At the HSE06-D3(BJ)//r2SCAN+rVV10 level, the reaction PH3(g) → PH2* + H* (dissociative adsorption) at the two atoms of one dimer (bare Si and bare Si) on clean Si(001)-2×1 having a lone gallium atom in the subsurface position just under the site (2.36 nm² surface cell) (remark: r2SCAN+rVV10 missed its lab check on barriers) shows a TS energy vs. separated reactants of -0.59 eV and a barrier for the reverse reaction of 1.75 eV.